DFT results

Calculations on trigonal Cd₃Hg₂Zn₃S₈ (P3m1) with r²SCAN+SOC yield a calculated lowest direct bandgap of 0.988 eV.
Calculations on rhombohedral MgSnCl₆ (R3̄) with HSE yield a calculated lowest direct bandgap of 3.676 eV, a hole conductivity effective mass (directional harmonic mean) of 1.070 m0, a G_VRH of 18.48 GPa, a VRH Young's modulus of 44.35 GPa, an elastic tensor component C11 of 41.96 GPa and an elastic tensor component C12 of 6.27 GPa.
Calculations on monoclinic ordered Sc₀.₅Ga₀.₅N (C2/m) (lattice parameters set to ScInN₂ values) with WC yield a calculated lowest direct bandgap of 0.832 eV.
Calculations on tetragonal BeCd₃Te₄ (I4̄2m) with HSE yield a calculated lowest direct bandgap of 1.999 eV.